harmonic transition-state theory on optB88-vdW//rev-vdW-DF2 run on reaction HI* → H* + I* on Ru(0001) precovered with 0.6 cymene per nm², 1.59 nm² cell, cymene: p-cymene (remark: the same calculation in rev-vdW-DF2 missed its lab check on clean surfaces' barriers; the path may rise further; only an estimate, as no saddle converged) finished: log10 of the backward rate constant in site⁻¹ s⁻¹ at 300 °C and unit coverages = -6.7
harmonic transition-state theory on optB88-vdW//rev-vdW-DF2 run on the reaction SiH2I2* → SiH2I* + I* on Si-terminated PtSi(011) (axes b < a < c) precovered with 4.4 PF3 per nm², 1.58 nm² cell (remark: the same calculation in rev-vdW-DF2 missed its lab check on clean surfaces' barriers; the layer rearranges into a lower form than its reference; an adsorbed state may be short-lived; the surface itself rearranges; the layer rearranges into a higher form than its reference, and a lower one may exist; the layer has a lower arrangement that the search missed; the search may have missed a lower arrangement of the layer) finished: log10 of the backward rate constant in site⁻¹ s⁻¹ at 300 °C and unit coverages = 1.1
harmonic transition-state theory on RPBE//rev-vdW-DF2 run on reaction SiH2I2* → SiH2I* + I* on Si-terminated IrSi(011) (axes b < a < c) precovered with 19.1 Ir per nm², 1.57 nm² cell (remark: the surface itself rearranges; an adsorbed state may be short-lived; the saddle is mainly another motion than the bond's breaking) finished: log10 of the backward rate constant in site⁻¹ s⁻¹ at 300 °C and unit coverages = -6.2
harmonic transition-state theory on optB88-vdW//rev-vdW-DF2 run on metal–ligand bond scission on Ir(100) (Ir(cyclo[C(CH2CH2)CHCHCHCH])(cod)* → Ir(cod)* + cyclo[C(CH2CH2)CHCHCHCH]*), cod: 1,5-cyclooctadiene (remark: the same calculation in rev-vdW-DF2 missed its lab check on barriers; close to its periodic image, so may depend on the cell's size; the barrier may be far too high, as the path may not begin at the reactant's lowest pose; no saddle, as the path falls straight to the products) finished: log10 of the backward rate constant in site⁻¹ s⁻¹ at 300 °C and unit coverages = -2.5
harmonic transition-state theory on rev-vdW-DF2 run on surface reaction CH3CH2I_ads → CH3CHI_ads + H_ads on Rh(111) with 9.9 × 10¹⁴ cm⁻² of preadsorbed CO, 1.01 nm² cell (remark: this method missed its lab check on clean surfaces' barriers; the layer rearranges into a higher form than its reference, and a lower one may exist; an adsorbed state may be short-lived) finished: log10 of the backward rate constant in site⁻¹ s⁻¹ at 300 °C and unit coverages = 8.8
harmonic transition-state theory on r2SCAN+rVV10//rev-vdW-DF2 run on the reaction SiH2I2* → SiHI2* + H* on Si-terminated NbSi2(10-12) precovered with 7.8 CH3 per nm², 1.53 nm² cell (remark: the same calculation in rev-vdW-DF2 missed its lab check on clean surfaces' barriers; the surface itself rearranges; the layer rearranges into a higher form than its reference, and a lower one may exist; an adsorbate has partly split; may include a further rebuilding of the surface) finished: log10 of the backward rate constant in site⁻¹ s⁻¹ at 300 °C and unit coverages = -1.4
harmonic transition-state theory on optB88-vdW//rev-vdW-DF2 run on reaction Co(CH3N(CH3)CH2CHN(CH3)CH3)Cl* → CoCl* + CH3N(CH3)CH2CHN(CH3)CH3* on Co(0001) (remark: the same calculation in rev-vdW-DF2 missed its lab check on barriers; a lower minimum than the products' lies just after the saddle; an earlier saddle may be higher) finished: log10 of the backward rate constant in site⁻¹ s⁻¹ at 300 °C and unit coverages = 7.1
harmonic transition-state theory on rev-vdW-DF2 run on dissociation of SiH3N(C(CH3)(NCH(CH3)2))(CH(CH3)2)* into SiH2N(C(CH3)(NCH(CH3)2))(CH(CH3)2)* and H* on Co/Si-terminated CoSi2(110) (remark: this method missed its lab check on barriers; it probably has a faster way to split) finished: log10 of the backward rate constant in site⁻¹ s⁻¹ at 300 °C and unit coverages = -2.2, log10 γ at 300 °C, γ = reaction probability per gas-surface collision = -4.0